DFT results

ZnO in F4̄3m, no. 216 (+1.5% biaxial strain in the (001) plane, other dimensions held) was studied in Tersoff (force field), where its energy relative to the unstrained structure equals 5.025 meV per atom and its average in-plane stress (tensile positive) equals 4.393 GPa.
Within PBEsol, cubic KTaO₃ (+1.2% biaxial strain in the (001) plane) is found to have an energy relative to the unstrained structure of 5.320 meV per atom and an average in-plane stress (tensile positive) of 5.653 GPa.